RbAg2SbS4 (P3221, No. 154) was studied in r2SCAN+rVV10, where its energy of formation equals -0.48 eV/atom.
Cu6SnO8 (Fm-3m, No. 225) was studied in r2SCAN+U, where its energy of formation equals -0.99 eV/atom.